a shorted capacitor of polar (Pca21) Hf0.5Zr0.5O2 (001) between Mo(111) electrodes, 8 cation planes thick, ordered alloy, bcc Mo strained to fit the film, abrupt single-domain model, polarization counted from cubic fluorite, at the interface that the polarization points away from; r2SCAN+rVV10 (remark: not checked against measurements; the electrode is strained by up to 6.3%; an electrode reconstructed); 2D density of O(film)···Mo(electrode) close contacts: 11.4 per nm²; shortest distance from a film oxygen atom to an electrode molybdenum atom: 1.94 Å; average O–Mo contact length (O in the film, Mo in the electrode): 2.13 Å; 2D density of Hf(film)···Mo(electrode) close contacts: 8.8 per nm²; shortest distance from a film hafnium atom to an electrode molybdenum atom: 3.22 Å; average Hf–Mo contact length (Hf in the film, Mo in the electrode): 3.65 Å